Simulation summary

rev-vdW-DF2 gives the reaction Rh(acac)(CO)2* + O* → Rh(CH3C(O)CHC(CH2)O)(CO)2* + OH* on Rh(211) precovered with 7.9 O per nm² (1.78 nm² cell, acac: acetylacetonate) (remark: this method missed its lab check on clean surfaces' barriers; the barrier may be too high, as the path starts above the reactants' lowest state; the layer rearranges into a higher form than its reference, and a lower one may exist; it binds differently on the clean surface; the clean surface's cell may differ in width) a change in transition-state energy from the clean surface, with both energies relative to the gas of 3.49 eV.
rev-vdW-DF2 predicts that the reaction Ru(dmbd)(CO)3* → Ru(CH3C(CH)C(CH2)CH3)(CO)3* + H* on Ru(10-15) precovered with 11.8 H per nm² (1.69 nm² cell, dmbd: 2,3-dimethylbutadiene) (remark: this method missed its lab check on clean surfaces' barriers; the clean surface was searched harder than the layer; it binds differently on the clean surface) has a change in transition-state energy from the clean surface, with both energies relative to the gas of 2.28 eV.